DFT results

According to r2SCAN, Ti substituting for Ru at the Σ7 (321)[-111] symmetric tilt grain boundary in CsCl-type RuAl (substituting for Ru 1.2 Å from the boundary plane, one solute atom per 1.00 nm²) (remark: not checked against measurements) has a segregation energy from a substitutional site in bulk RuAl (negative if bound) of -0.56 eV. According to r2SCAN, Ru-site Ni at the coincidence interface of RuAl(110) on O-terminated α-quartz SiO2(0001) (one solute atom per 1.26 nm², with SiO2 strained 1.1% and -1% to fit a 10:6 surface-cell match at 0° rotation) (remark: not checked against measurements; an idealized interface, with no sites tried inside the SiO2; the partner has distorted; the host has moments that may be an artifact; the interface was relaxed in a higher electronic state) has a segregation energy from a substitutional site in bulk RuAl (negative if bound) (most stable site) of -0.66 eV. At the r2SCAN level, Ti replacing Ru at the coincidence heterointerface of RuAl(110) and the Ta-terminated (0001) face of WC-prototype TaN (substituting at the most open Ru lattice site, areal density one solute per 1.51 nm², 6:10 cell matching, rotation angle 24.7°, TaN in-plane strains of 1.6% and -0.5%) (remark: not checked against measurements; an idealized interface, with no sites tried inside the TaN) shows a segregation energy from a substitutional site in bulk RuAl (negative if bound) of 0.54 eV. According to r2SCAN, Ti substituting for Al at the coincidence interface of RuAl(110) with Ti-terminated TiN(111) (substituting at the most open Al lattice site, areal density one solute per 1.64 nm², 13:21 cell matching, rotation angle 11.3°, TiN in-plane strains of 1.7% and -1.2%) (remark: not checked against measurements; an idealized interface, with no sites tried inside the TiN) has a segregation energy from a substitutional site in bulk RuAl (negative if bound) of 0.47 eV.